Computed values

Calculations on Sr3HfTiO7 [I4mm] (-1.2% biaxial strain in the (001) plane) with LDA yield a calculated smallest direct gap of 2.070 eV.

Calculations on orthorhombic W2TeO9 [Cmmm] (ε_[100] = -2.4%, uniaxial) with HSE06@PBE yield a calculated smallest direct gap of 3.105 eV.

With r²SCAN, we obtain for GeC3O8 [C2] (+3% uniaxial strain along [100]) a calculated smallest direct gap of 5.014 eV.

Calculations on tetragonal ordered Ga0.2Al0.8P [I-4] with HSE06@PBE yield a calculated smallest direct gap of 2.812 eV.